DFT results

Crystal  Space group  System  Theory  Isotropic HFCC for ¹³C [MHz]  ¹³C anisotropic hyperfine parameter b (A∥ = a + 2b) [MHz]  net spin within the atom's Voronoi cell [electrons]  Site-projected net spin of s character (PAW sphere) [electrons]  l = 1 component of the spin population in the atom's PAW sphere [electrons]
4H-SiC  P63mc  Zn on Si's site, 4H polytype, charge -1, spin 1/2, on the hexagonal site of Si, about Cs symmetry, nucleus: C with 4 Si at 1.88 to 1.90 Å, 6.32 Å from the atom with the most spin, mean of 2 alike  DFT-HSE06  3.84  2.64  0.022  0.001  0.014